{"formula": "reaction of adsorbed cyclo[C(CH₂)CCCCHCH] with adsorbed O to adsorbed cyclo[C(CH)CCCCHCH] and OH on Ru(101̄5)", "xc": "RPBE//rev-vdW-DF2", "remark": "not checked against measurements", "reaction energy (each species adsorbed separately) [eV]": 0.55}